Task: estimate the transition-state theory on optB88-vdW//r²SCAN+rVV10 result for the reaction [C4H9S]* + Hf(NEtMe)4 → NEtMe* + [C4H9S]Hf(NEtMe)3 (Hf(NEtMe)4 = tetrakis(ethylmethylamido)hafnium) at a full inhibitor layer of butanethiol (bound by BuSH → C4H9S* + ½ H2; 5.7 per nm²) on clean ruthenium (0001) surface (1.57 nm² cell, gas at 10 Pa) (remark: not checked against measurements; a surface atom is drawn up, over an unknown barrier; an inhibitor lifts off the surface, over an unknown barrier; from a constrained structure, not a true saddle; the final products' energy is unknown; with estimated vibrations).
Answer: log10 of the net rate per site in s⁻¹ at 150 °C, ignoring competing reactions -87.1, log10 of the net rate per site in s⁻¹ at 250 °C, ignoring competing reactions -71.7 and log10 of the net rate per site in s⁻¹ at 350 °C, ignoring competing reactions -61.3

Task: estimate the CCSD(T)//ωB97X-D3(BJ) result for the gas-phase dissociative electron attachment e⁻ + c-C6H12 → C6H11⁻ (SMILES [CH]1CCCCC1) + H (parent molecule: cyclohexane) (remark: not checked against measurements).
Answer: thermodynamic energy threshold E_thr at 0 K 4.14 eV

Task: estimate the r²SCAN+rVV10 result for polar orthorhombic (Pca21) ZrO2 with Ge on 6.25% of the cation sites (clamped to the polar phase's (001) plane at -3% biaxial strain, in its own lowest orientation, one quasi-random Zr30Ge2O64 cell) (remark: not checked against measurements).
Answer: shortest axis of the pseudocubic unit cell 4.891 angstrom, bpc (apc ≤ bpc ≤ cpc) 5.137 angstrom and max(apc, bpc, cpc) 5.341 angstrom

Task: estimate the r²SCAN+rVV10 result for the reaction 1/2 H2(g) → H(surface) on 4H-SiC(0001), with one H on each top Si atom, after adsorbing 6.1 H per nm² (0.98 nm² cell) (remark: this method missed its lab check on metals; a rebuilt layer, which a real surface needn't reach; on the hexagonally stacked one of this polytype's two terraces).
Answer: integral reaction energy at this coverage, averaged from zero coverage 0.20 eV and mean differential reaction energy over the coverage step from 4.1 per nm² to this coverage -0.34 eV

Q: What does r²SCAN+rVV10 give for the reaction Si-C + NH3 → Si-NH2 + H-C of one molecule with one Si-C bond in hydrogen-free a-SiOC containing 9 at.% carbon (Si42C10O64 cell) (at one 1.96 Å bond picked for a low product, with the attacked Si bonded to 3 O and 1 C, and the leaving C to 4 Si at angles of 105°, 106° and 127° to the bond) (remark: the glass is a bond-switching model; the highest of 3 saddles; a higher saddle may lie on the way)?
A: The ZPE correction to the barrier measured from the separated reactants (free gas and empty glass) is 0.08 eV.

Task: estimate the r²SCAN+rVV10//rev-vdW-DF2 result for the reaction Nb(CH3)3Cl2(g) + 6 SiH3Cl(g) → NbSi2(s) + 3 SiH2Cl2(g) + SiCl2(g) + 9/2 H2(g) + 3 CH4(g) (remark: this method missed its lab check, putting depositions too far uphill).
Answer: ΔE_rxn (electronic) -3.34 eV, reaction free energy at 200 °C with each gas at 1 bar -5.42 eV, reaction free energy at 300 °C with each gas at 1 bar -5.85 eV and reaction free energy at 400 °C with each gas at 1 bar -6.28 eV

Task: estimate the r²SCAN+rVV10 result for 1,3-dimethylimidazol-2-ylidene adsorbed on Si0.5Ge0.5(100)-(2×1), with one H on each dimer atom (coverage 0.82 per nm², intact) (remark: not checked against measurements; one random arrangement of the alloy; at best metastable, as a reacted form is lower in r2SCAN+rVV10; a bond of the surface opens).
Answer: Ead (negative values indicate attraction to the surface) -0.74 eV

Q: What does r²SCAN (VASP) give for O substituting for Si at an intrinsic stacking fault (ISF) on (111) in Si [Fd-3m] (charge 0)?
A: The Q_Bader(O), site nearest the fault plane is -1.7 e, the closest oxygen–silicon contact at the position nearest the plane of the fault is 1.693 angstrom, the distance of the O atom from its nominal position when occupying the site nearest the fault plane is 0.98 angstrom, the QTAIM charge of O at a site remote from the fault is -1.7 e, the minimum O–Si distance far from the fault plane is 1.689 angstrom and the O off-site displacement (far from the fault plane) is 1.05 angstrom.

Task: estimate the optB88-vdW//rev-vdW-DF2 result for the tungsten (110) surface with adsorbed C6H6 (1.78 nm² cell) (remark: not checked against measurements; at best metastable in rev-vdW-DF2; a forced packing, past saturation).
Answer: adsorption energy per adsorbate averaged over the adlayer, 3.4 per square nanometre, negative if bound -1.36 eV

Q: What does harmonic transition-state theory on rev-vdW-DF2 give for Al(C2H5)3(ads) → Al(C2H5)2(ads) + C2H5(ads) on mixed-terminated (Al/Ir) IrAl(110) (remark: this method missed its lab check on barriers; it probably has a faster way to split; no saddle, as the path falls straight to the products)?
A: The common logarithm of the rate constant of the back reaction in s⁻¹ per site, at 300 °C and unit coverages is 8.6 and the log10 of the reactive sticking coefficient at 300 °C is 0.0.

Q: What does RPBE//r²SCAN+rVV10 give for the reaction La(HCOO)2* + HCOOH(g) → La(HCOO)3* + H* (on O) at a top La atom (originally bonded to 6 O) on adsorbate-free hexagonal La2O3(0001) surface (1.20 nm² cell) (remark: not checked against measurements)?
A: The ligand-uptake reaction energy is -1.13 eV.

Task: estimate the HSE06 result for interstitial O in MgO [Fm-3m] (in its lowest form at each charge) (remark: not checked against measurements).
Answer: ε(0/2−) − Ev 4.97 eV, pressure coefficient of ε(0/-2) − EV 47 meV/GPa and d(EC − ET)/dp, 0/-2 level 18 meV/GPa

Task: estimate the HSE06 on r²SCAN geometries result for an O atom (bonded to 1 In, 1 Ga and 1 Zn; 2.69 Å from the defect) at interstitial H (charge -1; as H on metal; nearest metals Ga at 1.8 Å, In at 1.9 Å, Ga at 2.8 Å, In at 3.1 Å and In at 3.3 Å) in a-InGaZnO (In:Ga:Zn = 2:2:1) (remark: such values missed their lab check; a learned potential made the glass; usually not the lowest form at this charge).
Answer: ¹⁷O quadrupole coupling C_Q (eQV_zz/h) 5.60 MHz

Q: What does LAK + Boltzmann transport with a constant relaxation time give for Hg2Ca [P6/mmm] (r2SCAN structure) (remark: the same calculation in r2SCAN missed its lab check on Hall coefficients for a constant mean free path)?
A: The weak-field ordinary Hall coefficient at 295 K with the magnetic field along the a axis is 1.11 ×10⁻¹⁰ m³/C, the ordinary Hall coefficient R0 in the low-field limit (T = 295 K, H ∥ c, negative for electrons) is 15.5 ×10⁻¹⁰ m³/C and the ordinary RH at 295 K (low-field limit, directional average, negative if electron-like) is 5.91 ×10⁻¹⁰ m³/C.

Q: What does RPBE//rev-vdW-DF2 give for the splitting of Al(CH3)Br* into AlBr* and CH3* on the Al3Ta(110) surface with aluminum as the outermost layer (remark: this method puts whole depositions too far uphill; the surface itself rearranges)?
A: The ΔE_rxn (species adsorbed separately) is 0.63 eV.

Task: estimate the r²SCAN+rVV10 result for the Ru_6 cluster on a 1T-PtSe2 monolayer (lowest flat-lying form) (remark: the flat form isn't level).
Answer: closest Ru···Ru contact within the cluster 2.33 angstrom, nearest-neighbor distance to a surface Se atom 2.28 angstrom, overall charge state of the cluster from Bader charge analysis 0.86 e, Hirshfeld-partitioned net spin moment on the supported cluster 2.5 μ_B and cluster–support adhesion energy, E_adh (gas-phase cluster fixed in the adsorbed geometry as reference, positive for binding) 7.34 eV